Ba2Mg2Al15 [R-3m, No. 166], (01-12) surface | r2SCAN+rVV10 | surface energy σ 0.87 J m-2